{"formula": "an O vacancy near the interface of amorphous Al2O3 on amorphous SiO2", "case": "5.4 Å into the amorphous Al2O3 from interface 2, at a site bonded to 2 Al", "xc": "DFT-HSE06", "remark": "one site in one model; shallow levels aren't counted; a nearby site is lower; a lower state of another sort isn't counted; includes a wider rearrangement of the stack; a lower structure may be missing", "stable charge state q at EF = EV (amorphous Al₂O₃) [e]": 2, "q(EF = E_CBM), a-Al₂O₃ [e]": 0.00}